First-principles data

Task: estimate the DFT (PBEsol) result for SiSn in P-6m2.
Answer: average volume per atom 26.8 Å³/atom

Q: What does DFT (PBE) give for a tin-on-aluminum substitution (site 2 of 3) in intermetallic ReAl6 in Cmcm, #63 (sublattice concentration 1/24)?
A: The electronic density of states near the Fermi level (within about 0.4 eV) is 0.265 states/eV per atom.

Task: estimate the PBE+D3(BJ) result for the (100) facet of Ga2InPAs2 in I-4m2, #119 (film thickness 8.1 Å).
Answer: IP 4.81 eV

Task: estimate the DFT (PBE) result for zinc blende MgTe.
Answer: a 6.508 Å
Measurements on it find a = 6.42 Å (zincblende).

Q: What does r2SCAN meta-GGA give for theta-TaN?
A: The a is 2.936 Å and the c-axis lattice parameter is 2.885 Å.
As measured, it has a = 2.933, c = 2.864 Å (WC type, formed under pressure).

Task: estimate the r2SCAN meta-GGA result for the (111) facet of body-centered cubic Mo (film thickness 4.5 Å) (remark: doubtful).
Answer: E_vac − E_F 3.90 eV
Experimentally, it has a work function of 4.36 eV (bcc, single crystal, (111) face).

Q: What does DFT (PBE) give for ordered Cd0.25Mg0.5Zn0.25Se in P-42m, #111?
A: The heat of formation is -0.95 eV atom⁻¹.

Task: estimate the RPBE result for a neutral germanium interstitial in ordered MgGe0.5Si0.5O3 in R3, #146 (40-atom cell, μ_i = μ_i(pure element)) (remark: doubtful: it includes the strain energy of another functional's geometry).
Answer: defect formation enthalpy ΔH_f 8.45 eV